Zr3RhPd2Al3 (space group P-62m) by DFT-PBEsol (remark: without LO-TO splitting) -> highest zone-center phonon 319 cm⁻¹